Calculated properties

| Compound | Case | Method | Remark | Result |
|---|---|---|---|---|
| methylated amorphous SiO2 with 2.8 Si-CH3/nm² and 1.4 OH/nm² (model of SiOCH) | reaction O-H* + TaCl5 → O-TaCl4* + HCl at a full inhibitor layer of (dimethylamino)trimethylsilane (bound by SiMe3(NMe2) + H* → SiC3H9* + C2H7N; 0.7 per nm²), 1.45 nm² surface unit cell | r2SCAN+rVV10 | not checked against measurements; one patch of a glass that a learned potential made; the slab may have a lower form | transition-state energy (relative to the separated reactants) 1.47 eV; activation barrier (from the adsorbed state) 1.98 eV; shift of the transition-state energy by the inhibitor (inhibited less uninhibited surface, each at its best site) 1.81 eV; reaction energy (from the separated reactants to the adsorbed products) -0.13 eV; reaction energy (from the separated reactants to the separated products) 0.13 eV |
| gaseous Hf(OiPr)3 | name: triisopropoxohafnium | binary-encounter-Bethe (BEB) theory on Hartree-Fock orbitals with an ωB97M-V threshold | not checked against measurements; Hartree-Fock's electronic state may differ from DFT's | total electron-impact ionization cross section at 50 eV 29.7 Å²; total electron-impact ionization cross section at 70 eV 32.1 Å²; total electron-impact ionization cross section at 100 eV 31.7 Å²; total electron-impact ionization cross section at 200 eV 25.6 Å²; total electron-impact ionization cross section at 500 eV 15.3 Å²; total electron-impact ionization cross section at 1000 eV 9.32 Å² |
| isolated Co adatom on Mo(110) with 25% W in the top layer | - | r2SCAN+rVV10 | functionals disagree on its spin; the added element's arrangement is assumed | distance to the nearest W atom (at its lowest site) 2.39 Å; height above the clean surface's outermost atom (at its lowest site) 1.76 Å; Bader charge (at its lowest site) -0.27 e; magnitude of its Hirshfeld spin moment (at its lowest site) 1.93 μB |
| amorphous gallium zinc oxide with an atomic Ga:Zn ratio of 5:1 | Ga atom (bonded to 4 O; 3.96 Å from the defect) at an O vacancy (charge 0; the missing O was bonded to 2 Ga and 2 Zn; nearest metals Zn at 1.6 Å, Ga at 1.6 Å, Zn at 2.2 Å, Ga at 2.3 Å and Ga at 3.2 Å) | HSE06 on r2SCAN geometries | such values missed their lab check; a learned potential made the glass | quadrupole coupling C_Q of ⁷¹Ga 10.2 MHz |
| InGaZnO4 (amorphous, bare surface) | C atom (in C9H17N2Zr; bonded to H, 2 C and Zr; one of 5 alike) of reacted ZrCp(NMe2)3 (split into C9H17N2Zr (on O and Zn) and C2H6N (on Ga)), surface concentration Γ = 0.86 nm⁻² | r2SCAN ΔSCF on r2SCAN+rVV10 geometries | its lab check passed, but had no case like this; one small patch, and a learned potential made the glass; other products may be lower | core-level C 1s binding energy (from the vacuum level of the adsorbate-free surface, calibrated to one measured line) 291.23 eV |
| gas-phase reaction BiH2(NiPr2) → BiH + HNiPr2 | - | CCSD(T)//PBE0-D3(BJ) | not checked against measurements; the products need a change of spin | activation enthalpy at 298 K (one step) 122.7 kJ/mol |
| amorphous In-Ga-Zn-O (In:Ga:Zn = 10:1:1) | O atom (bonded to 3 In and 1 Zn at 2.09 to 2.31 Å), quenched, defect-free, sample ID 4 | LAK on r2SCAN geometries | such values missed their lab check; a learned potential made the glass | quadrupole coupling C_Q of ¹⁷O 3.04 MHz |
| Cu with native oxide, represented by Cu2O(100) bearing 5.6 bridging OH/nm², compared to a-SiO2 bearing 4.1 OH/nm² | initial uptake of bis(acetylacetonato)dicarbonylruthenium with no inhibitor, gas-phase precursor at a pressure of 10 Pa | transition-state theory on HSE06-D3(BJ)//r2SCAN+rVV10 (no better than guessing on published processes) | r2SCAN+rVV10 missed its lab check on sticking probabilities; first steps on ideal surfaces, not a film's selectivity; one patch of a glass that a learned potential made; the limits are for a further step that takes 1 s or no time; the slab has a lower form; this approach missed its lab check on selectivity; uptake on SiO2 is rough; uptake on oxidised Cu is rough | lower limit of log10 of the uptake rate on oxidised Cu over that on SiO2 (150 °C) -4.4; upper limit of log10 of the uptake rate on oxidised Cu over that on SiO2 (150 °C) 2.5 |
| silicon (100)-(2×1) whose dimers each hold one OH and one hydrogen, all OH on the same side of the row, after 3.4 OH per nm² are replaced by fluorine | removal of one surface atom as SiF(g), surface unit cell of 1.18 nm² | HSE06//r2SCAN+rVV10 | not checked against measurements; an upper bound | removal energy (at the easiest site found, with any ligands taken from the surface) 6.15 eV |
| Ge in place of one Ru atom in the top plane of the Ru(10-11) surface | - | r2SCAN+rVV10 on rescaled rev-vdW-DF2 geometries | the same calculation in rev-vdW-DF2 missed its lab check on pure metals | substitution energy (Ge taken from solid Ge, Ru returned to solid Ru) -1.83 eV; segregation energy (from the like site 4.4 Å deep, negative if this site is favored) -2.02 eV |
| (Al,Sc):HfO2, tetragonal P42/nmc, 3.12% Al plus 3.12% Sc cation-site substitution with compensating vacancies on 1.56% of O sites | fully relaxed, single Hf30AlScO63 SQS | DFT-r2SCAN | not checked against measurements; the tetragonal cell is distorted, and is tetragonal only on average | shortest edge of the pseudocubic cell 5.063 Å; middle edge of the pseudocubic cell 5.087 Å; longest edge of the pseudocubic cell 5.189 Å |
| MoCl5 adsorbed on amorphous HfO2 with 6.7 OH per nm² | coverage 0.84 per nm², intact | r2SCAN+rVV10 | one small patch, and a learned potential made the glass; a bond of the surface opens | shortest bond from adsorbate Cl to surface Hf 2.72 Å; shortest bond from adsorbate Mo to surface O 1.77 Å; shortest hydrogen bond (O-H···Cl, from the surface's H to the acceptor) 2.10 Å; largest change in Mo-Cl bond length on adsorption 0.328 Å |